Calculated properties

Q: What does MN15-L give for Cr$_5$Pb in Cmmm?
A: The density of states within about 0.2 eV of the Fermi energy is 0.568 states/eV per atom.

Q: What does BLYP give for HfZrZn$_2$Ga$_4$ in I4/mmm?
A: The density of states within about 0.2 eV of the Fermi energy is 0.278 states/eV per atom.

Task: estimate the revTPSS result for CaZn$_2$Si$_2$ in I4/mmm.
Answer: density of states within about 0.2 eV of the Fermi energy 0.210 states/eV per atom

Q: What does TM give for HfFe2 in Fd-3m (spins parallel)?
A: The density of states within about 0.2 eV of the Fermi energy is 0.623 states/eV per atom, the spin polarisation near the Fermi level is 5.84 % and the maximum site-projected spin moment is 1.869 μ_B.